Calculated properties

TmCuZnS₃ (thulium copper zinc sulfide) [#160] by r²SCAN+rVV10 => bulk modulus 85 GPa
Lu₂Ta₃N₄ (lutetium tantalum nitride) [#194], compare: mixture by RPBE against the same mixture relaxed again => energy in RPBE above the mixture of its competing phases 38 meV per atom